Calculated properties

With GGA-PBEsol, we obtain for Cd<sub>5</sub>S<sub>4</sub>Se (No. 8) a heat of formation of -0.60 eV atom⁻¹.
Calculations on Ru2RhNiAl4 (R-3m) with DFT-LDA yield a heat of formation of -0.83 eV atom⁻¹.
Calculations on SnAl<sub>2</sub>Cd<sub>3</sub>O<sub>8</sub> (No. 8) with DFT-LDA (remark: doubtful: it includes the strain energy of another functional's geometry) yield a heat of formation of -2.16 eV atom⁻¹.
With PET-OMat-S (machine-learned potential), we obtain for Al<sub>3</sub>InN<sub>4</sub> (No. 187) a heat of formation of -0.81 eV atom⁻¹.